Within PET-MAD-S 1.6 (machine-learned potential), PtCu8 (I4/mmm) is found to have a lowest optical phonon at the zone centre (negative if imaginary) of 111.5 cm⁻¹.
Within MACE-MPA-0 (machine-learned potential), SrAu6Si (R-3m) is found to have a lowest optical phonon at the zone centre (negative if imaginary) of 33.71 cm⁻¹.
PbCdSnTe3 (Imm2) was studied in PET-OMat-S (machine-learned potential), where its lowest optical phonon at the zone centre (negative if imaginary) equals -39.84 cm⁻¹.
Ir2CoGe4 (C2/m) was studied in SevenNet-l3i5 (machine-learned potential), where its lowest optical phonon at the zone centre (negative if imaginary) equals 83.34 cm⁻¹.
Within EAM (force field), TaCoNiAl (F-43m) is found to have a lowest optical phonon at the zone centre (negative if imaginary) of 181.2 cm⁻¹.
BaSbSe2F (P21/c) was studied in rVV10, where its lowest optical phonon at the zone centre (negative if imaginary) equals 28.45 cm⁻¹.
Within DFT-PBEsol, MgAu6Zn5 (Immm) is found to have a lowest optical phonon at the zone centre (negative if imaginary) of 17.60 cm⁻¹.
Within PET-OMat-S (machine-learned potential), MgCu3Ga2 (P63/mmc) is found to have a lowest optical phonon at the zone centre (negative if imaginary) of 40.29 cm⁻¹.
IrPd2Sn4 (R-3m) was studied in DFT-PBEsol, where its lowest optical phonon at the zone centre (negative if imaginary) equals 57.24 cm⁻¹.
Within DFT-PBEsol, Ba6PtAs2 (C2/m) is found to have a lowest optical phonon at the zone centre (negative if imaginary) of 28.43 cm⁻¹.
Within rVV10, PtTa2S6 (C2/m) is found to have a lowest optical phonon at the zone centre (negative if imaginary) of 57.61 cm⁻¹.
Within DFT-PBEsol, PbSnSSe (P21/m) is found to have a lowest optical phonon at the zone centre (negative if imaginary) of 42.00 cm⁻¹.